First-principles data

Calculations on RaEuHfSnO$_{6}$ [F$\bar{4}$3m] with r2SCAN meta-GGA yield a mean Ra Bader volume of 23.5 Å3, a mean Eu Bader volume of 19.1 Å3, a mean Hf Bader volume of 9.7 Å3, a mean Sn Bader volume of 9.5 Å3 and a mean O Bader volume of 13.4 Å3. With r2SCAN+rVV10, we obtain for Ca5SbP2 [I4/mcm] a mean Ca Bader volume of 15.6 Å3, a mean Sb Bader volume of 55.9 Å3 and a mean P Bader volume of 35.8 Å3. Calculations on Fr2PuTe3 [C2/m] with r2SCAN+rVV10 yield a mean Fr Bader volume of 46.0 Å3, a mean Pu Bader volume of 23.3 Å3 and a mean Te Bader volume of 51.7 Å3. With r2SCAN meta-GGA, we obtain for La4C7 [P21/c] a mean La Bader volume of 21.4 Å3 and a mean C Bader volume of 15.5 Å3.